Crystal; Symmetry; Theory; Calculated band-gap energy [eV]; measured
monoclinic Zn24Hg7SiSe32; Cm, no. 8; HSEsol; 0.79; -
Ca3BN3; P4/mmm; GW (G0W0@r2SCAN); 1.72; -
rhombohedral Mo17CrN36; R3m, no. 160; HSE; 0.98; -
orthorhombic TiSrSi2O7; Cmcm, no. 63; r²SCAN; 4.25; -
SbSe2; C2/m; DD-RSH-CAM with spin-orbit coupling; 1.08; -
chalcopyrite silver gallium selenide; -; DD-RSH-CAM with spin-orbit coupling; 1.82; band gap = 1.8 eV
beta-ditantalum nitride; -; r2SCAN+rVV10; 0.00; Ta2N (phase not stated): band gap = 0 eV (metallic, no gap)
rhombohedral Pb3B2O6; R-3, no. 148; r2SCAN+rVV10; 2.20; -
karrooite (magnesium dititanate); Cmcm, no. 63; GW (G0W0@r2SCAN); 4.94; band gap = 3.4 eV (pseudobrookite)
trigonal In2Mg5Se8; P-3m1, no. 164; DD-r2SCANH with spin-orbit coupling; 2.05; -
rhombohedral Ti3Fe7O15; R-3, no. 148; HSE; 1.29; -
Li5Ni3Sn2O10; P1; HSE; 2.60; -